DFT results

Compound; Space group; Method; Result
K₃SbBr₆; P2₁/c; r2SCAN+rVV10; "electrons per atom (filled shells, K 3p) 6.0; band centre from the valence band top (filled shells, K 3p) -12.47 eV; electrons per atom (filled shells, Sb 5s) 2.0; band centre from the valence band top (filled shells, Sb 5s) -7.31 eV; electrons per atom (filled shells, Sb 5p) 2.1; electrons per atom (filled shells, Br 4p) 5.6"
RaEuTa₂O₇; Immm; HSE06; calculated band gap 0.4 eV